DFT results

compound; symmetry; system; theory; remark; result
MnZr3O; Pm-3m; uniaxially strained by -3% along [110]; DFT (LDA); -; total magnetic moment per atom 0.52 Bohr magnetons per atom
CoAl2; I4/mmm; -; PET-OMAD-S (machine-learned potential); -; frequency of the lowest Γ-point optical mode (negative values denote imaginary frequencies) 223.4 1/cm
Bi4Pt4Ti2Hf; I-42m; -; DFT-PBEsol; without LO-TO splitting; maximum zone-center phonon frequency (no LO-TO splitting) 227 1/cm
Ag4HF3; Pm-3m; -; DFT-r2SCAN; doubtful; "relative permittivity ε_r (electronic contribution, averaged over directions) 6.156; orientationally averaged refractive index in the long-wavelength limit 2.481"
Cu2Na2SSe; Amm2; -; HISS+SOC; -; calculated band gap 2.14 eV
Y2ScAu3O6; C2/m; -; r²SCAN+D3(BJ); -; "relative permittivity ε_r (electronic contribution, averaged over directions) 5.562; orientationally averaged refractive index in the long-wavelength limit 2.358"
InRh2Ru; Fm-3m; -; DFT-r2SCAN; -; frequency of the lowest Γ-point optical mode (negative values denote imaginary frequencies) 142.1 1/cm
CdNaCsO2; C2/m; -; DFT-PBEsol; -; frequency of the lowest Γ-point optical mode (negative values denote imaginary frequencies) 32.20 1/cm
ZnCaGe; F-43m; -; DFT-HSE06; -; "VRH Poisson's ratio 0.279; longitudinal wave speed c_L in a polycrystal 4.425 km s⁻¹; polycrystalline shear wave velocity 2.449 km s⁻¹; Θ_D (elastic) 289.8 K"
Rh2LaSi2N; I4/mmm; -; HISS; -; cell volume per atom 15.5 A^3/atom
V3HfC4; Pm-3m; -; DFT-PBEsol; -; bulk elastic modulus 294 GPa
Be4SO7; F-43m; -; B1WC; -; calculated band gap 2.38 eV